Calculated properties

Calculations on calcium fluoroberyllate [I41/a] with r²SCAN (remark: doubtful) yield a hole mass (harmonic mean over directions) of 6.017 m_e.
Calculations on YScAu2Ga2 [P-3m1] with PBEsol yield a formation energy of -0.83 eV per atom.
With r²SCAN, we obtain for Ga2BiSbO8 [Immm] (remark: without LO-TO splitting) a highest zone-center phonon of 754 cm⁻¹.
With HSE06, we obtain for Cu2HgBrCl2I [P1] a computed band gap of 1.78 eV.
Calculations on Cd4STe3 [Pmn21] with PBEsol yield a formation energy of -0.43 eV per atom.
With sX-LDA, we obtain for Cs2AgTaSe4 [Fddd] (under uniaxial strain of +2% in the [010] direction) a computed band gap of 2.62 eV.
Calculations on VIr3 [Pm-3m] with PBEsol yield a density of states within about 0.2 eV of the Fermi level of 0.563 states/eV per atom, a mean Fermi velocity of 4.709 10⁵ m/s, a Drude plasma energy (mean over directions) of 5.552 eV and a resistivity times mean free path, ρλ (mean over directions) of 10.36 10⁻¹⁶ Ω m².
With r²SCAN, we obtain for Mg3HgTe4 [Pm] a mean distance from the Mg site to its 4 nearest neighbours of 2.800 Å.
With HISS, we obtain for KGaO2 [P63/mmc] (on the lattice of KScO2) a computed band gap of 4.75 eV.
Calculations on BaCaSn2Te4 [P2/m] with PET-OMAD-S (machine-learned potential) yield a bulk modulus of 41 GPa.
Calculations on HfCoV2Ge2 [I4mm] with HSE06 yield a density of states within about 0.4 eV of the Fermi level of 0.506 states/eV per atom.
Calculations on Cd3ZnSe4 [Amm2] (+3.6% shear strain between [010] and [100]) with PBEsol yield a computed band gap of 0.50 eV.